Simulation summary

| compound | symmetry | theory | average electron effective mass [m_e] |
|---|---|---|---|
| InBiNb2O8 | I-4 | DFT-HSE06 | 1.10 |
| LaYIn2O6 | P4/mmm | vdW-DF-cx | 0.67 |